First-principles data

MgSc2CSn (P2/m, monoclinic), zinc substitutional on magnesium, 1 of 6 replaced by HSE06 => near-Fermi-level density of states (DOS, window half-width ≈ 0.4 eV) 0.100 states/eV per atom
RuRh2Co2Al5 (Cm), (010) surface, 8.2 Å film by HSE06 (remark: doubtful: it includes the strain energy of another functional's geometry) => surface energy σ 2.5 J/m^2
FeAl6Ge2 (P-62m), (10-10) surface, 5.8 Å film by HSE06 => E_vac − EF 4.0 eV
MnCoGe (Pnma), (001) surface, 3.5 Å film by PBEsol+SOC => E_vac − EF 4.5 eV
Ca4AsBiO (I4mm, tetragonal), hydrogen substitutional on oxygen, 1 of 5 replaced by r2SCAN => energy of substitution 6.0 eV
Ti3WAl2 (P4/mmm, tetragonal) by optB88-vdW => near-Fermi-level density of states (DOS, window half-width ≈ 0.4 eV) 0.755 states/eV per atom
Mn3AlB4 (Pmmm, orthorhombic), carbon substitutional on boron (8-fold site), 1 of 16 replaced by PBEsol => near-Fermi-level density of states (DOS, window half-width ≈ 0.4 eV) 0.547 states/eV per atom, spin polarization P close to the Fermi level 17.30 %, total spin moment per cell 9.212 μ_B, maximum local spin moment 1.626 μ_B
ordered Mg0.2Zn0.8 (C2/m, monoclinic) by r2SCAN+D3(BJ)-ATM => near-Fermi-level density of states (DOS, window half-width ≈ 0.4 eV) 0.288 states/eV per atom
B2 CoGa, rhodium substitutional on gallium, 1 of 16 replaced by LDA (remark: doubtful: it includes the strain energy of another functional's geometry) => energy of substitution 1.3 eV
zincblende InP (F-43m, cubic), iron substitutional on indium, 1 of 16 replaced by PBEsol => energy of substitution 1.6 eV
MgHg2Se3 (Imm2, orthorhombic), (100)-oriented surface, 10.8 Å thick by HSEsol => electron affinity 4.4 eV
Pt6Ag5 (C2/m, monoclinic), (100)-oriented surface, 7.4 Å thick by vdW-DF-C09 => E_vac − EF 5.3 eV
Au2Ag2SnBi (I4mm, tetragonal), neutral gold antisite on the bismuth site, supercell size: 30 atoms, reference: pure elements by r2SCAN => formation energy E_f 0.1 eV
ordered PbS0.5Se0.5 (P4/nmm, tetragonal), (100)-oriented surface, 13.0 Å thick by HSE03 => ionisation energy 4.8 eV
ordered NbMnNiAl0.75Ga0.25 (P-43m, cubic) by r2SCAN-L => computed band gap 0.0 eV
ZrSnSiGeO8 (I-4m2) by BLYP => elastic stiffness coefficient c33 372.5 GPa, elastic stiffness coefficient c44 69.35 GPa, maximum phonon frequency at Γ (simulation cell) 886.9 cm-1, enthalpy of mixing ΔH_mix from the I-4m2 end members Sn2SiGeO8 and Zr2SiGeO8 -11.79 meV atom⁻¹, Poisson's ratio (Voigt–Reuss–Hill average) 0.301, polycrystalline longitudinal elastic wave velocity vl 7.036 km s⁻¹